We ran the study of doping limits (r2SCAN+rVV10, against HSE06's band edges) on BiScO4 (I41md, tetragonal) and found that its p-type Fermi level limit above Ev is 1.28 eV and its n-type doping limit below the CBM is -0.66 eV. When TiGe2O6 (P-31m, trigonal) is calculated with the study of doping limits (r2SCAN, against HSE06's band edges), the p-type Fermi level limit above Ev is 1.33 eV and the n-type doping limit below the CBM is 0.13 eV. We ran the study of doping limits (r2SCAN, against HSE06's band edges) on kesterite Cu2ZnSiTe4 and found that its p-type Fermi level limit above Ev is -0.08 eV, its n-type doping limit below the CBM is 0.83 eV and its minimum of the electron and hole doping limits is -0.08 eV. When ordered Mg0.5Cd0.5Te (R3m, rhombohedral) is calculated with the study of doping limits (r2SCAN+rVV10, against HSE06's band edges), the p-type Fermi level limit above Ev is 0.07 eV, the n-type doping limit below the CBM is -0.03 eV and the minimum of the electron and hole doping limits is -0.03 eV. We ran the study of doping limits (r2SCAN+rVV10, against HSE06's band edges) on BiRhTe (P213, cubic) and found that its p-type Fermi level limit above Ev is -0.01 eV and its n-type doping limit below the CBM is -0.77 eV. When Sr5La6Nb4O24 (I41/a, tetragonal) is calculated with the study of doping limits (r2SCAN, against HSE06's band edges), the p-type Fermi level limit above Ev is 1.90 eV and the n-type doping limit below the CBM is 1.097 eV. When In10Si2O19 (Cmc21, orthorhombic) is calculated with the study of doping limits (r2SCAN, against HSE06's band edges), the p-type Fermi level limit above Ev is 3.04 eV. When Ba3Co(CN)3 (P63/m, hexagonal) is calculated with the study of doping limits (r2SCAN, against HSE06's band edges), the p-type Fermi level limit above Ev is -0.35 eV. We ran the study of doping limits (r2SCAN, against HSE06's band edges) on InSiO3 (P-31m) and found that its p-type Fermi level limit above Ev is 1.30 eV. When Tl2Ag2GeTe4 (Fmm2, orthorhombic) is calculated with the study of doping limits (r2SCAN, against HSE06's band edges), the p-type Fermi level limit above Ev is 0.27 eV. When CuZn2InSe4 (I-42m) is calculated with the study of doping limits (r2SCAN, against HSE06's band edges), the p-type Fermi level limit above Ev is 0.30 eV and the n-type doping limit below the CBM is 0.17 eV. We ran the study of doping limits (r2SCAN, against HSE06's band edges) on CuAlTeSe (I212121, orthorhombic) and found that its p-type Fermi level limit above Ev is -0.12 eV, its n-type doping limit below the CBM is 0.88 eV and its minimum of the electron and hole doping limits is -0.12 eV.